We ran r²SCAN on CuFeO2F [Pnma] and found that its largest site-resolved magnetic moment is 3.84 Bohr magnetons, its magnetization is 0.87 T and its min(E$_{non}$-FM) − E$_{FM}$ is 5 meV per magnetic atom.